HSEsol run on galena (PbS), -1.5% axial strain in the [110] direction finished: calculated minimum direct band gap = 0.664 eV [experiment: unstrained PbS (rocksalt, Fm-3m): smallest direct gap = 0.41 eV (300 K)]
HSE06 run on MgZnSi₂Sb₃P (P1, no. 1), +1.6% [001] uniaxial strain, lateral dimensions fixed finished: calculated minimum direct band gap = 1.339 eV, elastic strain energy = 2.253 meV per atom, applied uniaxial stress (σ > 0 for tension) = 1.699 GPa
GLLB-SC run on BaCaPI (R3m, no. 160) finished: calculated minimum direct band gap = 3.328 eV
HSE06 run on SrMg₂H₆ (P3̄1m, no. 162), -2.25% equibiaxial strain in (112̄0) finished: calculated minimum direct band gap = 4.010 eV, elastic strain energy = 2.889 meV per atom, mean biaxial stress (tension positive) = -1.619 GPa